Simulation summary

r2SCAN run on CeNpO2Te (I4mm) finished: calculated Eg (direct) = 0.65 eV, calculated band gap including spin-orbit coupling = 0.57 eV